First-principles data

Task: estimate the r2SCAN+rVV10 result for Cs₂NaVSe₄ [P2₁/m].
Answer: me*[010] 2.7 m₀, me* at 24° from a 3.2 m₀ and effective electron mass at 11° to the [101̄] direction 8.0 m₀

Task: estimate the r2SCAN+rVV10 result for La₅BiSb₄ [Immm].
Answer: V/N 35.1 Å3/atom

Q: What does DFT (r2SCAN) give for GdScO3 [R-3]?
A: The C15 is 16.7 GPa.

Q: What does r2SCAN+rVV10 give for PdV₂Te₄ [I4₁/amd]?
A: The V/N is 24.2 Å3/atom.